KAuBr6 in P-1, neutral vacancy on the potassium sublattice, 32-atom simulation cell
functional: DFT (r2SCAN)
average displacement of first-nearest-neighbor atoms away from the defect site: -0.001 angstrom
greatest distance moved by any host atom: 0.189 angstrom

Nb5Se4 in I4/m, sulfur-for-selenium substitution, 1/12 substitution
functional: PET-OMat-S (machine-learned potential)
substitutional energy: -0.45 eV

V7W6 in R-3m, (10-11) facet, t_film = 4.2 Å
functional: SG4
density of states within about 0.2 eV of the Fermi energy: 1.577 states/eV per atom

Hf5CuZn4 in P4/mmm
functional: DFT (LDA)
density of states within about 0.2 eV of the Fermi energy: 0.687 states/eV per atom